DFT results

With r2SCAN + transition-state theory, we obtain for interstitial H in amorphous In-W-Zn oxide (In:W:Zn = 3:1:2) (155-atom sample no. 5) (remark: a learned potential made the glass; the activation energy is too high, to judge by measurements on In-Ga-Zn oxides) a log₁₀ Dq (cm² s⁻¹), q = +1, at 100 °C of -17.9, a log₁₀ Dq (cm² s⁻¹), q = +1, at 200 °C of -14.5, a log₁₀ Dq (cm² s⁻¹), q = +1, at 300 °C of -12.3 and a log₁₀ Dq (cm² s⁻¹), q = +1, at 400 °C of -10.8.